DFT results

Task: estimate the DFT-PBEsol result for rhombohedral Fe3Pt (space group R-3m).
Answer: magnetic moment per atom 2.07 μB/atom
As measured, Fe3Pt (Cu3Au (L1_2) type, ordered, Pm-3m) has a saturation moment per atom of 2.2 μB (extrapolated to 0 K, magnetization).

Q: What does PBEsol+SOC give for GdTeSe2O (space group P4/nmm) (+1.2% shear strain between [100] and [001])?
A: The magnetic moment per atom is 1.39 μB/atom.